{"formula": "ordered Rb₀.₂₅K₀.₇₅Cl", "sg": "Pm3̄m, #221", "xc": "PBEsol", "calculated band gap Eg [eV]": 4.98}